Computed values

Formula	System	Theory	Remark	E_TS relative to the gas-phase reactant [eV]
adsorbed CH₃CH(CH₃)OH → adsorbed CH₃CH(CH₃)O + adsorbed H on Ir(111) bearing 2.5 Me-amd ligands per nm²	1.61 nm² cell, Me-amd: N,N'-dimethylacetamidinate	rev-vdW-DF2	this method missed its lab check on clean surfaces' barriers; any barrier to entering the layer is left out	-0.08
reaction MoCp2Cl2* → MoCp2Cl* + Cl* on Mo(110) precovered with 9.1 NH per nm²	1.75 nm² surface supercell	rev-vdW-DF2	this method missed its lab check on clean surfaces' barriers; the layer has a lower arrangement that the search missed; the layer rearranges into a higher form than its reference, and a lower one may exist; any barrier to entering the layer is left out	-1.48
reaction Ru(C6H6)(chd)* → Ru(cyclo[CH2CHCHCHCHCH])(C6H6)* + H* on Ru(10-15) precovered with 5.9 O per nm²	1.69 nm² cell, chd: 1,3-cyclohexadiene	r2SCAN+rVV10//rev-vdW-DF2	the same calculation in rev-vdW-DF2 missed its lab check on clean surfaces' barriers; the barrier may be far too high, as the path may not begin at the reactant's lowest pose; the layer rearranges into a higher form than its reference, and a lower one may exist; the search may have missed a lower arrangement of the layer; the barrier may be too low, as DFT didn't follow the whole path	-3.03
reaction Rh(acac)(cod)* → Rh(cod)* + acac* on Rh(211) precovered with 11.2 H per nm²	1.78 nm² cell, acac: acetylacetonate, cod: 1,5-cyclooctadiene	RPBE//rev-vdW-DF2	any barrier to entering the layer is left out; only an estimate, as no saddle converged; the top lies below the separated reactants or products	0.89